Calculations on a Mg-for-Al substitution in monoclinic GaAlO₃ with HSE06 (remark: further charges may be stable) yield a zero-phonon line for electron capture in charge state 0 of 4.53 eV, a lattice reorganization energy λ (e⁻ capture, initial q = 0) of 1.31 eV, a mean phonon energy ħω for electron capture at q = 0 of 66 meV, a lower bound to the Huang-Rhys S factor for electron capture at a centre in charge state 0 of 20.0, a classical NMP barrier (e⁻ capture, initial charge state 0) of 1.97 eV and a peak photon energy emitted if electron capture by the 0 charge state is radiative of 3.22 eV.

With r2SCAN with HSE06 band edges, we obtain for Zn vacancy in BaZnP2O7 (space group P-1) a zero-phonon line for electron capture in charge state -1 of 3.88 eV, a lattice reorganization energy λ (e⁻ capture, initial q = -1) of 1.46 eV, a mean phonon energy ħω for electron capture at q = -1 of 75 meV, a lower bound to the Huang-Rhys S factor for electron capture at a centre in charge state -1 of 19.5, a classical NMP barrier (e⁻ capture, initial charge state -1) of 1.00 eV and a peak photon energy emitted if electron capture by the -1 charge state is radiative of 2.42 eV.